First-principles data

With ωB97M-V//r2SCAN+rVV10, we obtain for the reaction AcOH → OAc* + H* (by O-H scission, opening one of the surface's Si-Si bonds; AcOH = acetic acid) on 2×1-reconstructed Si(100) with both atoms of each dimer terminated by one H apiece (1.18 nm² of surface per supercell) (remark: r2SCAN+rVV10 missed its lab check on barriers) an activation barrier (from the adsorbed state) of 1.62 eV and a transition-state energy (relative to the separated reactants) of 1.19 eV.
Calculations on a bilayer of WSSe (S-W-Se from the bottom) on WSSe (Se-W-S from the bottom) in AbA CbC stacking (anion positions in capital letters, lowest atomic plane first) with DFT-LDA (remark: not checked against measurements) yield an energy relative to AbA BaB stacking of 20.32 meV per unit cell, an interlayer spacing between the facing atomic planes of 2.965 Å, an interlayer shear mode of rigid layers of 13.9 cm-1 and an interlayer breathing mode of rigid layers of 23.9 cm-1.
Calculations on the gas-phase dissociation RhOBr⁺ → RhBr⁺ + O with ωB97M-V//ωB97X-D3(BJ) (remark: not checked against measurements; unsure, as CCSD(T) disagrees; a ground state's spin is unsure) yield a dissociation energy at 0 K of 2.45 eV.
Calculations on an O atom (bonded to 2 In and 1 Ga; 3.12 Å from the defect) at an O vacancy (charge 0; the missing O was bonded to 2 In, 1 Ga and 1 Zn; nearest metals Zn at 1.8 Å, In at 1.9 Å, In at 2.7 Å, Ga at 3.3 Å and Ga at 3.5 Å) in amorphous phase of InGaZnO4 (270 K/ps quench) with r2SCAN meta-GGA (remark: not checked against measurements; a learned potential made the glass; includes a lasting rearrangement of the glass; with the core hole its sign may differ) yield an initial-state O 1s binding-energy shift (relative to its element's mean in the defect-free film) of 0.48 eV and an initial-state O 1s binding-energy shift (relative to the same atom without the defect) of 0.02 eV.
Calculations on an N atom (bonded to 2 C and Hf) of intact adsorbed Hf(NMe2)4 on Ru(0001) (clean surface) (coverage 0.99 × 10¹⁴ cm⁻²) with RPBE ΔSCF on r2SCAN+rVV10 geometries (remark: its lab check passed, but had no case like this; the hole is probably overscreened in this small cell; a charge-transfer final state, so the main line may lie higher) yield a core-level N 1s binding energy (from the Fermi level, calibrated to one measured line) of 398.01 eV.
Calculations on a surface O atom (bonded to Si, and to Al of the adsorbate; level with the adsorbate-free surface's top heavy atom) beside reacted Al(NMe2)3 (turned into C6H19AlN3 (with H from the slab, on O)) on OH-terminated α-cristobalite SiO2(101) bearing 4.9 single Si–OH groups per square nanometer (coverage 0.61 × 10¹⁴ cm⁻²) with r2SCAN ΔSCF on r2SCAN+rVV10 geometries (remark: its lab check passed, but had no case like this; other products may be lower) yield a core-level O 1s binding energy (from the vacuum level of the adsorbate-free surface, calibrated to one measured line) of 536.75 eV, a core-level O 1s binding-energy shift (relative to the substrate's own line) of -1.22 eV, an initial-state part of the O 1s shift (relative to the substrate's own line) of -1.07 eV and a final-state (screening) part of the O 1s shift (relative to the substrate's own line) of -0.15 eV.
Calculations on tetrakis(dimethylamido)hafnium adsorbed on a full inhibitor layer of hexafluoroacetylacetone (enol) (bound by Hhfac + NH2* → C5HO2F6* + NH3; 1.7 per nm²), less one molecule per cell, on non-crystalline Si3N4 with 4.3 surface NH2 and 4.3 surface NH per square nanometer (1.16 nm² of surface per supercell) with HSE06-D3(BJ)//r2SCAN+rVV10 (remark: not checked against measurements; one patch of a glass that a learned potential made; the slab has a lower form) yield a molecular adsorption energy (negative if bound) of -1.06 eV.
With r2SCAN + defect scattering theory, we obtain for the gold self-interstitial in cubic purple plague (Fm-3m) (remark: not checked against measurements; spin-orbit coupling would change it) a residual resistivity in the dilute limit of 4.10 μΩ cm per at.%.
With ωB97X-D3(BJ), we obtain for the pre-reaction complex of the gas-phase oxidative addition W(CO)5 + HI → WHI(CO)5 (S = 0) an entropy at 298 K and 1 bar relative to the separated reactants of -119.2 J/(mol K) and a total Hirshfeld charge on the first reactant's atoms of -0.24 e.
With RPBE//rev-vdW-DF2, we obtain for the elementary step CH3N(C)CH2* → CH2N(C)CH2* + H* on the Ni-terminated (100) surface of δ-Ni2Si (axes b < a < c) (remark: not checked against measurements) a reaction energy (each species adsorbed separately) of 0.69 eV.
With r2SCAN-D4//ωB97X-D3(BJ), we obtain for the gas-phase dissociative ionization e⁻ + Hdmap → CH3CH(CH2)OH + NMe2⁺ + 2 e⁻ (parent molecule: 1-dimethylamino-2-propanol) (remark: a ground state's spin is unsure; the ion is taken intact, though it has a lower isomer) a thermochemical threshold energy at 0 K of 11.64 eV.
With PBEsol at r2SCAN's lattice, we obtain for F on O's site next to interstitial H in HfZrO4 (Pc) (polar orthorhombic phase, Hf and Zr in alternate (001) planes, charge 0, at a 3-fold site of O, C1 symmetry) a bond length H-Hf (at the defect, 96-site cell, one k-point) of 1.976 Å and a bond length F-H (at the defect, 96-site cell, one k-point) of 2.041 Å.